Computed values

[rev-vdW-DF2] reaction Al(Me-amd)Cl* → Al(Me-amd)* + Cl* on Al/Cu-terminated η2-CuAl(001) (axes b < c < a), Me-amd: N,N'-dimethylacetamidinate: Al-Cl bond length in the transition state (breaking bond) = 3.31 Å, modulus of the imaginary harmonic frequency of the transition structure on a rigid slab = 41 cm⁻¹, Bader charge on the adsorbate in the transition state (net) = -1.01 e, ZPE difference between transition state and initial state = -0.03 eV